Calculated properties

Mg₂GeBr₆, two-dimensional crystal | DFT-PBEsol | mean nearest-neighbour distance 2.682 Å | thickness excluding van der Waals radii 3.144 Å | cell parameter a 3.859 Å | lattice parameter b 20.24 Å | mean Ge-site bond distance (CN = 6) 2.787 Å
TiTaN2 in P3m1, +2.4% biaxial strain in the (0001) plane, other dimensions held | DFT (r2SCAN) | mean nearest-neighbour distance 2.004 Å | distance from tantalum to the closest atom in its first coordination shell 2.033 Å | maximum first-shell Ta–neighbour separation r_max 2.136 Å